Compound	Space group	Theory	Result
V2MoO6	P42/mnm	r²SCAN+U	interband ε2 (3 eV) 3.2; interband ε2 (5 eV) 5.9
NbPt5Zn4	P4/mmm	DFT (r2SCAN)	interband ε2 (0.5 eV) 51; interband ε2 (0.75 eV) 43; interband ε2 (1 eV) 41; interband ε2 (1.25 eV) 33; interband ε2 (1.5 eV) 23; interband ε2 (2 eV) 18
Pd2LaSrAs2	#164	DFT (r2SCAN)	interband ε2 (0.5 eV) 20; interband ε2 (0.75 eV) 13; interband ε2 (1 eV) 7.3; interband ε2 (1.25 eV) 5.4; interband ε2 (1.5 eV) 11; interband ε2 (2 eV) 8.7
Y3Pd2Al9	Immm	DFT (r2SCAN)	interband ε2 (3 eV) 16; interband ε2 (5 eV) 7.8
Al2Au4Cu	#166	DFT (r2SCAN)	interband ε2 (0.5 eV) 99; interband ε2 (0.75 eV) 104; interband ε2 (1 eV) 56; interband ε2 (1.25 eV) 27; interband ε2 (1.5 eV) 14; interband ε2 (2 eV) 8.2
PtSbTe4	#10	r²SCAN+rVV10	interband ε2 (0.5 eV) 49; interband ε2 (0.75 eV) 38; interband ε2 (1 eV) 43; interband ε2 (1.25 eV) 38; interband ε2 (1.5 eV) 36; interband ε2 (2 eV) 32
Zn10Cu2Zr	#69	DFT (r2SCAN)	interband ε2 (3 eV) 24; interband ε2 (5 eV) 6.2
CaLaCuAl7	P4mm	DFT (r2SCAN)	interband ε2 (3 eV) 17; interband ε2 (5 eV) 6.0